First-principles data

CH2NH(ads) → CH2N(ads) + H(ads) on Al3Sc(111) with mixed Al/Sc termination
functional: rev-vdW-DF2
remark: this method missed its lab check
ETS − EIS, with the adsorbed reactant as initial state: 1.38 eV
apparent activation energy relative to the gas-phase reactant: -0.72 eV

gas-phase dissociative ionization e⁻ + AlMe2(CH2SiMe3) → AlMe2⁺ + CH2SiMe3 + 2 e⁻
functional: ωB97M-V//ωB97X-D3(BJ)
remark: not checked against measurements
thermodynamic energy threshold E_thr at 0 K: 9.71 eV

gas-phase dissociation MoMe(CO)2 → Mo(CO)2 + CH3
functional: B2GP-PLYP-D3(BJ)//ωB97X-D3(BJ)
remark: not checked against measurements; a ground state's spin is unsure
0 K bond dissociation energy: 2.56 eV

cubic Laves phase Al2La (Fd-3m), r2SCAN structure
functional: LAK + Boltzmann transport with a constant mean free path
remark: the same calculation in r2SCAN missed its lab check
apparent charge-carrier density from the modulus of the mean Hall constant at 295 K: 1.21 ×10²² cm⁻³
Hall mobility at 295 K normalized to a 1 nm mean free path: 3.06 cm2/V·s

HfZrO4 (Pc), vacancy of Hf next to interstitial H, an ordered alloy, in its lowest form at each charge
functional: hybrid DFT (HSE06)
remark: not checked against measurements
(3−/−) transition level above the valence band: 1.68 eV
d(ET − EV)/dp, -1/-3 level: 8 meV/GPa
d[EC − ε(-1/-3)]/dP: 3 meV/GPa

the reaction CHCHCHCCCHO* + O* → CHCHCHCCCO* + OH* on Ru(10-11)
functional: harmonic transition-state theory on optB88-vdW//rev-vdW-DF2
remark: the same calculation in rev-vdW-DF2 missed its lab check on barriers
log10(kf/s⁻¹) at 200 °C, per site at unit coverages: -6.8
log10(kf/s⁻¹) at 300 °C, per site at unit coverages: -3.3
log10(kf/s⁻¹) at 400 °C, per site at unit coverages: -0.9
log10 kb (s⁻¹ per site, unit coverages) at 300 °C: 2.7

polar orthorhombic (Pca21) ZrO2 with Ni on 9.38% of the cation sites and compensating vacancies on 4.69% of the O sites, stress-free, one quasi-random Zr29Ni3O61 cell, single domain, axis 1 the long one and 3 along the polarization as counted from fluorite
functional: hybrid DFT (HSE06)
remark: not checked against measurements
C11: 279 GPa
C22: 360 GPa
C33: 354 GPa
C23: 117 GPa
C13: 77 GPa
C12: 108 GPa

bare Ir(111), Mo atom (in Cl3MoO; bonded to O and 3 Cl, and to 2 Ir of the surface) of reacted MoOCl4 (split into Cl3MoO (on Ir) and Cl (on Ir)), coverage 0.98 per nm²
functional: PBEsol ΔSCF on r2SCAN+rVV10 geometries
remark: not checked against measurements; other products may be lower; less sure for a transition metal in a compound
work-function-corrected Mo 3d5/2 binding-energy shift (φ of the adsorbate-free surface added) relative to Mo coordinated by O and 4 Cl in the free MoOCl4 molecule: -4.71 eV

O2 adsorbate on Ni-terminated δ-Ni2Si(100) (lattice axes b < a < c)
functional: rev-vdW-DF2
remark: some starts fell apart, so it may be short-lived
smallest bond length between O of the adsorbate and Ni of the surface: 1.79 Å
smallest bond length between O of the adsorbate and Si of the surface: 1.70 Å
O–O bond distance in the adsorbate: 1.50 Å

gaseous AlCl3(OH2), name: aquatrichloroaluminium
functional: binary-encounter-Bethe (BEB) theory on Hartree-Fock orbitals with an ωB97M-V threshold
remark: not checked against measurements
electron-impact ionisation rate coefficient for Maxwellian electrons at kT = 2 eV: 2.1e-16 m³/s
electron-impact ionisation rate coefficient for Maxwellian electrons at kT = 3 eV: 2.2e-15 m³/s
electron-impact ionisation rate coefficient for Maxwellian electrons at kT = 5 eV: 1.7e-14 m³/s
electron-impact ionisation rate coefficient for Maxwellian electrons at kT = 10 eV: 9.4e-14 m³/s

amorphous Na2Si2O5 network, reaction Na-O + H2O → Na-OH + H-O of one molecule with one Na-O bond, one site picked for a low TS, d(Na–O) = 2.48 Å, CN(attacked Na) = 4 O, CN(leaving O) = 1 Si + 3 Na, angles to the bond at O = 96°, 120°, 121°
functional: r2SCAN+rVV10
remark: barely checked against measurements; a learned potential made the glass; other bonds change too; probably about 0.2 eV too low, to judge by coupled cluster on molecules; the search is unsure in glasses with a metal; leaves out any barrier to the bond's final parting
reaction barrier measured from the molecule's most stable state beside the bond: 0.53 eV

gas-phase dissociation InMe(OAc) → In(OAc) + CH3
functional: r2SCAN-D4//ωB97X-D3(BJ)
remark: not checked against measurements
0 K bond dissociation energy: 0.73 eV

lead impurity at the CSL Σ5 (310)[001] symmetric tilt boundary in fcc copper, 1 solute atom per 0.81 nm²
functional: RPBE
remark: only its sign in r2SCAN was checked against measurements
change in ideal work of separation per segregant atom, Rice-Wang thermodynamic model, segregant remaining at its as-fractured site (negative if embrittling): -0.81 eV

Al7BN8 (Cm), zirconium substituting for aluminum (Zr_Al), ordered alloy, Wyckoff position 4b, coordinated by 4 N at an average distance of 1.90 Å
functional: DFT (r2SCAN)
nearest-neighbour Zr–N distance, charge state +1: 2.01 Å
Zr off-site displacement, q = +1: 0.10 Å
nearest-neighbour Zr–N distance, charge state 0: 2.06 Å
Zr off-site displacement, q = 0: 0.12 Å
nearest-neighbour Zr–N distance, charge state -1: 2.09 Å
Zr off-site displacement, q = -1: 0.14 Å

oxygen vacancy (V_O) close to the interface between amorphous SiO2 and amorphous InGaZnO4 (model 2), distance to interface 2 = 2.1 Å, in a-InGaZnO4, neighbors 1 × Ga, 2 × In, 1 × Zn, EF − E_VBM(a-InGaZnO4) = 0, μ from the O2 molecule
functional: HISS
remark: one site in one model; not checked against measurements
E_f (q = 0): 4.98 eV

Zr-substituted brookite TiO2 (2 Zr replacing Ti per 8 formula units), one quasi-random structure, cell and atomic positions fully optimized
functional: r2SCAN+rVV10
remark: this method missed its lab check; these methods wrongly put other TiO2 phases below rutile; the brookite cell's phonons weren't tested
relative phase energy E − E(rutile): -28.0 meV per formula unit